Computed values

According to r2SCAN+rVV10, a surface Ir atom (bonded to 9 Ir, and to N of the adsorbate; 0.1 Å above the adsorbate-free surface's top heavy atom) beside intact adsorbed NMe3 on adsorbate-free Ir (111) facet (adsorbed at a surface density of 0.98 × 10¹⁴ per cm²) has a shortest bond length Ir-Ir of 2.73 Å, a longest bond length Ir-Ir of 2.77 Å and a bond length Ir-N (to the adsorbate) of 2.25 Å.